Crystal  Space group  System  Functional  Remark  Result
single Cs adatom on free-standing monolayer h-BN with an H-terminated six-atom ring vacancy (6 rim atoms, one H each)  -  -  RPBE on r2SCAN+rVV10 geometries  the same calculation in r2SCAN+rVV10 missed its lab check  binding energy (at its deepest site, against the free atom, positive if bound) -0.06 eV; energy relative to the free atom (at the transition state for passing through) 2.66 eV; energy relative to an adatom on the pristine sheet (at its deepest site) -0.04 eV; energy relative to an adatom on the pristine sheet (at the transition state for passing through) 2.56 eV
one Zn atom on suspended single-layer 1T-SnS2 with a closest-spaced pair of V_S, one per face  -  -  HSE06+rVV10 on r2SCAN+rVV10 geometries  the same calculation in r2SCAN+rVV10 missed its lab check  binding energy (at its deepest site, against the free atom, positive if bound) 1.01 eV; energy relative to the free atom (at the transition state for passing through) -0.49 eV; energy relative to an adatom on the pristine sheet (at its deepest site) 0.00 eV; energy relative to an adatom on the pristine sheet (at the transition state for passing through) 0.52 eV
copper  Fm-3m  Mo-F complex formed by replacing two Cu atoms with one Mo and one F, 108-site supercell, 4.58 Å apart, on lattice sites 4.37 Å apart, sharing no host neighbours  PBEsol on rescaled r2SCAN geometries  the same calculation in r2SCAN missed its lab check on indium's pairs in Cu and Ag  binding energy (positive if they attract) 0.071 eV
single Rh atom on free-standing monolayer 1H-WS2 with a V_WS3 vacancy complex (one W and three neighbouring S, cut from the upper face)  -  -  HSE06+rVV10 on r2SCAN+rVV10 geometries  the same calculation in r2SCAN+rVV10 missed its lab check  binding energy (at its deepest site, against the free atom, positive if bound) 6.33 eV; energy relative to the free atom (at the transition state for passing through) -5.57 eV; energy relative to an adatom on the pristine sheet (at its deepest site) -3.94 eV; energy relative to an adatom on the pristine sheet (at the transition state for passing through) -3.19 eV
one Mo atom on a freestanding ML h-BN membrane with a double-vacancy (DV) defect  -  -  RPBE on r2SCAN+rVV10 geometries  the same calculation in r2SCAN+rVV10 missed its lab check  binding energy (at its deepest site, against the free atom, positive if bound) 6.98 eV; energy relative to the free atom (at the transition state for passing through) -5.53 eV; energy relative to an adatom on the pristine sheet (at its deepest site) -7.11 eV; energy relative to an adatom on the pristine sheet (at the transition state for passing through) -5.66 eV
Sr adatom on free-standing DV-graphene  -  -  rev-vdW-DF2 on r2SCAN+rVV10 geometries  the same calculation in r2SCAN+rVV10 missed its lab check  binding energy (at its deepest site, against the free atom, positive if bound) 2.79 eV; energy relative to the free atom (at the transition state for passing through) 1.83 eV; energy relative to an adatom on the pristine sheet (at its deepest site) -1.86 eV; energy relative to an adatom on the pristine sheet (at the transition state for passing through) 2.76 eV
Hf (single atom) / pristine free-standing graphene  -  -  RPBE on r2SCAN+rVV10 geometries  the same calculation in r2SCAN+rVV10 missed its lab check  binding energy (at its deepest site, against the free atom, positive if bound) 0.89 eV; energy relative to the free atom (at the transition state for passing through) 4.99 eV
aluminum  Fm-3m  interstitial oxygen paired with off-centre substitutional sulfur on the aluminum site, 108-atom host supercell  DFT-r2SCAN  not checked against measurements; may include binding to the vacancy beside S  binding energy (of the most stable configuration found, positive if they attract) 0.352 eV
single Fe adatom on a free-standing pristine 1H-MoSe2 monolayer  -  -  HSE06+rVV10 on r2SCAN+rVV10 geometries  the same calculation in r2SCAN+rVV10 missed its lab check  binding energy (at its deepest site, against the free atom, positive if bound) 0.73 eV; energy relative to the free atom (at the transition state for passing through) 0.12 eV
isolated In atom on free-standing monolayer octahedral (1T) PtSe2 with one Pt site vacant  -  -  rev-vdW-DF2 on r2SCAN+rVV10 geometries  the same calculation in r2SCAN+rVV10 missed its lab check; a much deeper state that heals the lattice may be missing; a lower state that displaces an atom of the sheet isn't counted  binding energy (at its deepest site, against the free atom, positive if bound) 2.61 eV; energy relative to an adatom on the pristine sheet (at its deepest site) -0.94 eV
one Au atom on free-standing monolayer 1H-TaS2 with two S vacancies, one in each face and as close as they can be  -  -  rev-vdW-DF2  the same calculation in r2SCAN+rVV10 missed its lab check  binding energy (at its deepest site, against the free atom, positive if bound) 4.06 eV; energy relative to the free atom (at the transition state for passing through) -2.93 eV; energy relative to bulk Au (at its deepest site) -0.69 eV; energy relative to bulk Au (at the transition state for passing through) 0.44 eV; energy relative to an adatom on the pristine sheet (at its deepest site) -2.29 eV; energy relative to an adatom on the pristine sheet (at the transition state for passing through) -1.16 eV
single rhodium adatom on a suspended hexagonal SiO2 bilayer without defects  -  -  RPBE on r2SCAN+rVV10 geometries  the same calculation in r2SCAN+rVV10 missed its lab check  binding energy (at its deepest site, against the free atom, positive if bound) -0.28 eV; energy relative to the free atom (at the transition state for passing through) 0.44 eV
single Mg atom on free-standing monolayer 1H-MoSe2 with a single Mo vacancy  -  -  r2SCAN+rVV10  this method missed its lab check  binding energy (at its deepest site, against the free atom, positive if bound) 5.06 eV; energy relative to bulk Mg (at its deepest site) -3.25 eV; energy relative to an adatom on the pristine sheet (at its deepest site) -4.63 eV
copper dialuminide  I4/mcm  Ti_Al–Ti_Al defect pair, θ-phase supercell with 96 lattice sites, relaxed pair distance 2.92 Å, ideal site distance 2.85 Å, 2 shared host neighbours  PBEsol on rescaled r2SCAN geometries  not checked against measurements  binding energy (positive if they attract) 0.146 eV
one Ir atom on a freestanding ML h-BN membrane with a tetra-vacancy (B site and its three nearest-neighbour sites empty)  -  -  r2SCAN+rVV10  this method missed its lab check  binding energy (at its deepest site, against the free atom, positive if bound) 5.92 eV; energy relative to the free atom (at the transition state for passing through) -5.90 eV; energy relative to bulk Ir (at its deepest site) 1.67 eV; energy relative to bulk Ir (at the transition state for passing through) 1.68 eV; energy relative to an adatom on the pristine sheet (at its deepest site) -4.85 eV; energy relative to an adatom on the pristine sheet (at the transition state for passing through) -4.84 eV
one Zn atom on a free-standing trigonal-prismatic (1H) WSe2 monolayer with two adjacent Se top-bottom pairs missing  -  -  r2SCAN+rVV10  this method missed its lab check  binding energy (at its deepest site, against the free atom, positive if bound) 1.38 eV; energy relative to the free atom (at the transition state for passing through) -0.31 eV; energy relative to bulk Zn (at its deepest site) 0.31 eV; energy relative to bulk Zn (at the transition state for passing through) 1.37 eV; energy relative to an adatom on the pristine sheet (at its deepest site) -1.19 eV; energy relative to an adatom on the pristine sheet (at the transition state for passing through) -0.13 eV